When the reaction RuCl(CO)3* → Ru(CO)3* + Cl* on Ru(0001) is calculated with rev-vdW-DF2, the length of the breaking Ru-Cl bond in the transition state is 2.61 Å, the TS imaginary mode frequency with a frozen slab (absolute value) is 22 cm⁻¹, the Q_ads^TS (Bader, net) is -1.16 e and the ΔE_ZPE‡ for the forward reaction is -0.01 eV.